We ran PBE on the FeB-type TiSi(100) surface (space group Pnma) (9.8 Å slab) and found that its work function is 2.98 eV. When a sheet of Y4C4IBr3 is calculated with PBE (remark: doubtful), the work function is 4.43 eV. We ran PBE on the Co2Cu(10-10) surface (space group P-3m1) (10.7 Å slab) and found that its work function is 4.20 eV. When a freestanding sheet of Ti3SnSe8 (space group P-3m1) (2 monolayers) is calculated with PBE+D3(BJ), the work function is 5.39 eV. When the FeNiAs4(11-20) surface (space group R-3m) (4.1 Å slab) is calculated with rSCAN (remark: doubtful), the work function is 4.93 eV. When a freestanding sheet of C is calculated with r2SCAN+D3(BJ), the work function is 4.26 eV. When the Nb2CO(11-20) surface (space group P-6m2) (6.0 Å slab) is calculated with LDA, the work function is 3.87 eV. We ran PBEsol+SOC on a (001)-oriented film of Al (approx. thickness 10 Å, Ag instead of the outermost Al) and found that its work function is 4.43 eV. We ran PBE on the (001) surface of MgAg2 (space group Cmcm) (11.9 Å film) (remark: doubtful: the k-mesh, or the interpolation on it, may be too coarse) and found that its work function is 4.28 eV. When the (010) surface of NbWCN (space group Cm) (5.8 Å film) is calculated with LDA, the work function is 4.51 eV. When the WMo2(10-10) surface (space group P-3m1) (15.4 Å slab) is calculated with r2SCAN, the work function is 4.07 eV. When the hcp Cu(0001) surface (6.2 Å slab) is calculated with PBE, the work function is 4.38 eV. In experiments on Cu (Fm-3m), the work function is 4.47 eV.